When NaInS2 in R-3m is calculated with hybrid DFT (HSE06), the calculated band gap is 2.84 eV. In experiments on it, the band gap is 2.3 eV.
When Be in P63/mmc (at 6 GPa) is calculated with DFT (PBEsol), the density of electronic states g(E) within roughly 0.2 eV on either side of the Fermi level is 0.057 states/eV per atom, the G_Hill is 171.8 GPa, the E_VRH is 368.6 GPa, the elastic constant C11 is 354.9 GPa, the elastic constant C12 is 44.50 GPa and the elastic constant C13 is 17.65 GPa. In the lab, Be (P63/mmc) at ambient pressure shows a shear modulus of 138 GPa (polycrystal, commercial sheet), a Young's modulus of 289 GPa (grade I-70A) and a C11 of 292.3 GPa (single crystal, 298 K, adiabatic). In the lab, Be (hcp, P63/mmc) at ambient pressure shows a C12 of 26.7 GPa (single crystal) and a C13 of 14 GPa (single crystal, 298 K).
We ran DFT (PBEsol) on Fe2Se3S in Pm and found that its ρ is 6.930 g/cm³, its mean distance to the closest neighbouring atom is 2.278 angstrom, its mean separation ⟨d⟩ between sulfur and its 4 closest neighbors is 2.315 angstrom and its mean separation ⟨d⟩ between selenium and its 4 closest neighbors is 2.370 angstrom.
When rock-salt TiC in Fm-3m (+3.38% shear strain between [110] and [001]) is calculated with GFN1-xTB (tight binding) (remark: without LO-TO splitting), the top zone-centre optical mode is 383 cm-1.
When Ti2CS in P63/mmc (-1% biaxial strain in the (0001) plane) is calculated with DFT (PBEsol), the out-of-plane strain ε_⊥ for the (0001) orientation is 0.598 %.
When WSiC2 in P3m1 is calculated with MACE-MPA-0 (machine-learned potential) (remark: without LO-TO splitting), the top zone-centre optical mode is 653 cm-1.
We ran DFT (LDA) on alpha-tin in Fd-3m (+1.6% biaxial strain in the (110) plane) and found that its density of electronic states g(E) within roughly 0.2 eV on either side of the Fermi level is 0.074 states/eV per atom, its strain-induced change in total energy is 3.709 meV/atom and its average in-plane stress (σ_xx + σ_yy)/2 (tensile > 0) is 1.313 GPa.
When InGa2AlAs4 in I-42m is calculated with PBE0@PBE, the calculated band gap is 1.82 eV.